Task: estimate the transition-state theory on ωB97M-V//r²SCAN+rVV10 result for the reaction O-H* + Ru(tmm)(CO)3 → O-Ru(CO)3(tmm·H)* (Ru(tmm)(CO)3 = tricarbonyl(trimethylenemethane)ruthenium) at a full inhibitor layer of pivalic acid (bound by tBuCOOH + OH* → C5H9O2* + H2O; 2.8 per nm²) on amorphous SiO2 surface bearing 4.1 OH groups per nm² (A = 1.45 nm², P = 10 Pa) (remark: not checked against measurements; one patch of a glass that a learned potential made; the slab has a lower form; with estimated vibrations).
Answer: log10(k/s⁻¹) from the adsorbed state at 250 °C -10.2